Simulation summary

With harmonic transition-state theory on RPBE//rev-vdW-DF2, we obtain for the reaction MoCpN(CO)* → MoCp(CO)* + N* on Mo(110) a log10 of the forward rate constant in s⁻¹ (200 °C) of 3.5, a log10 of the forward rate constant in s⁻¹ (300 °C) of 5.2 and a log10 of the forward rate constant in s⁻¹ (400 °C) of 6.4.

Calculations on conversion of the ring species cyclo[C(C)CCHCHCHCH]* to cyclo[C(C)CCCHCHCH]* with release of H* onto Ru(10$\bar{1}$5) with harmonic transition-state theory on r2SCAN+rVV10//rev-vdW-DF2 (remark: the same calculation in rev-vdW-DF2 missed its lab check on barriers) yield a log10 of the forward rate constant in s⁻¹ (200 °C) of 1.9, a log10 of the forward rate constant in s⁻¹ (300 °C) of 4.0, a log10 of the forward rate constant in s⁻¹ (400 °C) of 5.4 and a log10 of the backward rate constant in s⁻¹ (300 °C, per site at unit coverages) of 5.7.

With harmonic transition-state theory on RPBE//rev-vdW-DF2, we obtain for the reaction Rh(CH2CHCH2)3* + O* → Rh(CH2CHCH2)2* + CH2CHCH2O* on Rh(111) precovered with 5.7 CO per nm² (cell cross-section 1.57 nm^2) (remark: the barrier may be too low, as DFT didn't follow the whole path; DFT didn't follow the whole path) a log10 of the forward rate constant in s⁻¹ (200 °C, per site at unit coverages) of -3.0, a log10 of the forward rate constant in s⁻¹ (300 °C, per site at unit coverages) of -0.2, a log10 of the forward rate constant in s⁻¹ (400 °C, per site at unit coverages) of 1.8 and a log10 of the backward rate constant in s⁻¹ (300 °C, per site at unit coverages) of -2.5.